* F7HfInNi [Cmcm]: PBE+U maximum local spin moment 1.860 μ_B
* Ba3FeO6Ru [R-3c]: r2SCAN maximum local spin moment 3.830 μ_B
* FeTe, sheet, on the lattice of FeSe: PBE maximum local spin moment 1.912 μ_B
* CsF4KMn [I4mm], constrained to the RbKMnF4 lattice: HSE06 maximum local spin moment 4.627 μ_B